{"compound": "clean Ru(0001)", "system": "dimethylbis(methylcyclopentadienyl)hafnium adsorbed on a full inhibitor layer of butanethiol (bound by BuSH → C4H9S* + ½ H2; 5.7 per nm²), in-plane cell area 1.57 nm²", "method": "optB88-vdW//r²SCAN+rVV10", "remark": "not checked against measurements", "molecular adsorption energy (negative if bound) [eV]": -0.80}
{"compound": "hydroxylated hexagonal La₂O₃(0001) slab with a surface OH concentration of 10.0 nm⁻²", "system": "reaction Ru(tmm)(CO)3 → RuC7H6O3* (in which the surface's O-H bond parts; Ru(tmm)(CO)3 = tricarbonyl(trimethylenemethane)ruthenium) at a full inhibitor layer of aniline (bound by aniline + OH* → C6H6N* + H2O; 3.3 per nm²), cell footprint 1.20 nm², gas pressure set to 10 Pa", "method": "transition-state theory on r²SCAN+rVV10", "remark": "not checked against measurements; the inhibitors move aside, over an unknown barrier; the slab has a lower form; the surface has many forms, and lower ones may exist; with estimated vibrations", "activation energy for reaction out of the adsorbed state from the Arrhenius equation at 250 °C [eV]": 1.80, "log10 A (s⁻¹), reaction from the adsorbed state, 250 °C": 12.3, "log10 of the rate constant from the adsorbed state in s⁻¹ at 250 °C": -5.0, "log10 of the reaction probability at 250 °C": -16.9}